Mg₂HgSe₃ (space group P3̄m1, trigonal) (at the lattice parameters of PbMg₂Se₃) was studied in PET-OMat-S (machine-learned potential), where its lowest zone-centre optic mode frequency (negative when imaginary) equals -75.22 cm⁻¹.

Within DFT (PBEsol), Li₃NaH₈N₄ (space group C2, monoclinic) (under 4.5 GPa) is found to have a lowest zone-centre optic mode frequency (negative when imaginary) of 87.10 cm⁻¹.

Within DFT (PBEsol), TiSiO₄ (space group F4̄3m, cubic) (under 6 GPa) is found to have a lowest zone-centre optic mode frequency (negative when imaginary) of -135.2 cm⁻¹, an average high-frequency dielectric constant of 2.569, a direction-averaged n(0) of 1.603 and a linear birefringence (e-ray index minus o-ray index) of 0.000.

Within DFT (PBE), ordered Ga₀.₅In₀.₅Sb (space group C2/m, monoclinic) is found to have a lowest zone-centre optic mode frequency (negative when imaginary) of 19.18 cm⁻¹.